## orthorhombic MnNb2O6 in #60
revPBE results
static dielectric constant κ: 31
lab value: static permittivity = 22.4 (ceramic, microwave frequency)